DFT results

At the r2SCAN level, niobium at the Σ5 (210)[001] symmetric tilt grain boundary in bcc molybdenum (substitutional at the most open Mo site, one solute per 0.89 nm²) (remark: this method missed its lab check) shows a ΔE_seg (bulk Mo substitutional reference, negative = exothermic segregation) of -0.23 eV.